Computed values

Mg4HfZr3Cu3AgIn4 (R3m, No. 160) / DFT-PBEsol / mixing energy relative to Mg4Hf4Cu3AgIn4 and Mg4Zr4Cu3AgIn4 in the P-43m structure: -1.232 meV/atom